Computed values

* CsRbInBiI6 in R3, No. 146: MACE-MPA-0 (machine-learned potential) (remark: doubtful) energy of mixing from Cs2InBiI6 and Rb2InBiI6 in the R3 structure 0.859 meV/atom